niobium zirconium titanium oxide (NbZr2TiO8) (space group C2/m) / MACE-MPA-0 (machine-learned potential) / shear modulus (Hill average): 81.91 GPa / Young's modulus (Hill average): 215.0 GPa
W-Ni compound W3Ni2 (space group I4/mmm) / PBE / computed band gap: 0.0 eV
FeSb2F12 (space group I-42d) / r²SCAN / net moment: 0.3 μB per atom
Cd2AsCl (space group P3m1) / PBE+D3(BJ) (remark: without LO-TO splitting) / top optical phonon: 208 cm⁻¹
indium scandium oxide (InScO3) (space group R-3c) / PBEsol / energy of formation: -2.5 eV per atom
TaVNb2O10 (space group Cm), at 10 GPa / rSCAN / mean electron mass: 0.77 electron masses
Cd6S4TeSe (space group R3) / GLLB-SC / hole mass (harmonic mean over directions): 0.376 m_e
hcp Ni (space group P63/mmc), ferromagnetic (0001) planes stacked antiferromagnetically / PBE / largest spin moment on one atom: 0.263 μB / energy relative to the ferromagnetic start: 53.72 meV per Ni atom [experiment: Ni (fcc, Fm-3m): ordered moment = 0.6 μB (for Ni, 0 K, neutron diffraction)]
ordered Mg0.5Zn0.5O (space group P3m1), ε_biax = +1.5% in the (0001) plane, all other strains zero / PBE / mean distance to the nearest neighbour: 2.016 Å / shortest distance from Zn to its first shell of neighbours: 2.025 Å / longest distance from Zn to its first shell of neighbours: 2.030 Å
lutetium iron chromium oxide (LuFeCrO4) (space group R3m) / CHGNet 0.3.0 (machine-learned potential) (remark: without LO-TO splitting) / top optical phonon: 576 cm⁻¹
GeSi7 (space group Amm2) / HSE06@PBE / computed band gap: 1.1 eV
Mo / PBE / lattice constant a: 3.158 Å / density: 10.12 g/cm³ / mean distance to the nearest neighbour: 2.735 Å / shortest distance from Mo to another atom: 2.735 Å [experiment: a = 3.147 Å (bcc, polycrystal, 298 K, sintered bar and arc-cast ingot, polished section), density = 10.2 g/cm³ (bc cubic, 293 K)]